Calculated properties

Y2CF2 [P63mc]
functional: r2SCAN meta-GGA
shear elastic modulus: 68 GPa
modulus of elasticity: 167 GPa

Mg3HgSe4 [P-43m]
functional: r²SCAN+rVV10
shear elastic modulus: 16 GPa
modulus of elasticity: 43 GPa

Li2BaNb4O8 [P21/m]
functional: r²SCAN+rVV10
shear elastic modulus: 82 GPa
modulus of elasticity: 210 GPa

hexagonal dimolybdenum trioxide (Mo2O3) [No. 182]
functional: r²SCAN+U
shear elastic modulus: 80 GPa
modulus of elasticity: 209 GPa

rhombohedral IrCuO2 [No. 166]
functional: r²SCAN+U
shear elastic modulus: 41 GPa
modulus of elasticity: 115 GPa

cubic Fe3V [No. 225]
functional: r2SCAN meta-GGA
shear elastic modulus: 89 GPa
modulus of elasticity: 224 GPa

domeykite (copper(I) arsenide)
functional: r2SCAN meta-GGA
shear elastic modulus: 41.8 GPa
modulus of elasticity: 112 GPa

trigonal calcium metavanadate (CaV2O6) [No. 147]
functional: r2SCAN meta-GGA
shear elastic modulus: 44 GPa
modulus of elasticity: 112 GPa

AlOF [R3m]
functional: r²SCAN+rVV10
shear elastic modulus: 29 GPa
modulus of elasticity: 77 GPa

trigonal In8As2Se9 [No. 143]
functional: r²SCAN+rVV10
shear elastic modulus: 13 GPa
modulus of elasticity: 32 GPa

trigonal HfPt2S6 [No. 162]
functional: r²SCAN+rVV10
shear elastic modulus: 14 GPa
modulus of elasticity: 38 GPa

tetragonal MoO2H [No. 87]
functional: r²SCAN+U
shear elastic modulus: 19 GPa
modulus of elasticity: 51 GPa